OsSbS [#14], uniaxially strained by +4.5% along [100]; DFT (PBEsol); effective mass of electrons: 0.69 m₀
Hf2In2O7 [#12]; DFT (PBE); mh* (harmonic average over directions): 2.097 m₀